r2SCAN meta-GGA gives an O atom (bonded to 1 Ga and 2 Zn at 1.81 to 1.99 Å) in amorphous InGaZnO$_4$ with a low mass density of 4.75 g cm⁻³ (defect-free quenched configuration #1) (remark: such values missed their lab check; a learned potential made the glass) a ¹⁷O quadrupolar coupling constant C_Q of 4.38 MHz and a η$_Q$ of 0.64.